Computed values

an intermediate of the gas-phase silylation Cu(dmap)2 + SiHCl3 → Cu(SiCl3)(dmap) + Hdmap, doublet, whose only reacting bonds are the old Cu-O and the new H-O; Hdmap: 1-dimethylamino-2-propanol, dmap: 1-dimethylamino-2-propoxide by ωB97X-D3(BJ) => H-O bond distance (bond that forms during the reaction) 1.02 angstrom, Mayer bond index of the H-O bond that the reaction creates 0.76